At the DFT (LDA) level, Ni2PdGe2Si [P4mm] shows a DOS within ~0.4 eV of E_F of 0.454 states/eV per atom.

According to rev-vdW-DF2, InGa2S4 [Pm] has a DOS within ~0.4 eV of E_F of 0.175 states/eV per atom and an enthalpy of mixing ΔH_mix from the R-3m end members In3S4 and Ga3S4 of 14.39 meV atom⁻¹.

At the DFT (r2SCAN) level, Al2Pt3Nb [P4/mmm] shows an E_f of -0.9 eV atom⁻¹.

At the DFT-PBEsol level, the (10-10) surface plane of La2AsBi [R-3m] (7.7 Å thick) shows a DOS within ~0.2 eV of E_F of 0.335 states/eV per atom.

At the hybrid DFT (HSE06) level, the point defect V_Ge× (4-fold site) in InPd4La2Ge3 [P-4m2] (30 atoms/cell) shows a DOS within ~0.4 eV of E_F of 0.526 states/eV per atom.

According to DFT-PBEsol, Ca2Mg3Y [P4/mmm] has an E_f of -0.1 eV atom⁻¹.

At the PET-OMat-S (machine-learned potential) level, Co4NbZr [F-43m] shows an E_f of -0.2 eV atom⁻¹.

At the hybrid DFT (HSE06) level, GaCuOS [P21/c] shows a calculated smallest direct gap of 1.164 eV.

At the MS1 level, the (101) surface plane of V2Sc [I4/mmm] (9.0 Å thick) (remark: doubtful: it includes the strain energy of another functional's geometry) shows an E_surf of 2.0 J/m2.

At the BEEF-vdW level, the point defect Au_Pt (site 2 of 3) in Pt5Rh6Ta [Cmmm] (1 of 15 replaced) (remark: doubtful: it includes the strain energy of another functional's geometry) shows a substitution energy of 0.9 eV.

According to HSE12, FeV3Ti2 [R-3m] has a DOS within ~0.4 eV of E_F of 0.464 states/eV per atom, a G_H of 86.31 GPa, an isotropic Young's modulus in the Voigt–Reuss–Hill (VRH) scheme of 226.7 GPa, a C11 of 304.2 GPa, a C12 of 147.0 GPa and a C13 of 141.8 GPa.

At the optB88-vdW level, the (110) surface of Al2SiTe [I-42d] (18.9 Å film) (remark: doubtful: it includes the strain energy of another functional's geometry) shows an E_surf of 0.8 J/m2.

According to hybrid DFT (HSE06), PdPtTe4 [C2/m] has a calculated band-gap energy of 0.0 eV.

According to HLE17, the point defect Sn_As in ZrBaAs2O8 [P-3] (1 of 6 replaced) has a total spin magnetic moment of the cell of 0.997 μ_B and a largest on-site spin moment of 0.735 μ_B.

According to DFT-PBEsol, ZnBeTe2 [Pmc21] has a polycrystalline shear wave velocity of 2.360 km s⁻¹ and an elastic-constant Debye temperature T_D of 267.8 K.

According to DFT (r2SCAN), the (100) surface plane of AlPd2Sr2 [Fdd2] (5.1 Å thick) has a calculated band-gap energy of 0.0 eV.

According to hybrid DFT (HSE06), the point defect V_In× in ordered YIn0.5Al0.5N2 [Pm] (32 atoms/cell) has a calculated E_gap (HOMO-LUMO) of 0.958 eV, a total spin magnetic moment of the cell of 3 μ_B and a largest on-site spin moment of 0.649 μ_B.

At the optB88-vdW level, MgSn3PbSe5 [Cm] (remark: doubtful: it includes the strain energy of another functional's geometry) shows an enthalpy of mixing ΔH_mix from the C2/m end members MgPb4Se5 and MgSn4Se5 of 1.855 meV atom⁻¹.

At the hybrid DFT (HSE06) level, PdTiGe [P-6m2] shows a calculated band-gap energy of 0.0 eV.

According to MS-PBEl, the (101) surface plane of Cu2Pt [I41/amd] (10.9 Å thick) (remark: doubtful: it includes the strain energy of another functional's geometry) has an E_surf of 2.1 J/m2.

According to MACE-MPA-0 (machine-learned potential), the (110) surface plane of PbZrO4 [I41md] (12.3 Å thick) has an E_surf of 0.8 J/m2.

At the DFT (r2SCAN) level, the (10-10) surface plane of Cu2RhSc3 [P-3m1] (7.8 Å thick) shows a DOS within ~0.2 eV of E_F of 0.799 states/eV per atom.

At the LAK level, the (11-20) surface plane of HfBeSi [P63/mmc] (7.4 Å thick) shows an E_vac − E_F of 4.7 eV.

At the r2SCAN+SOC level, MoTa [P4mm] shows a DOS within ~0.2 eV of E_F of 0.671 states/eV per atom.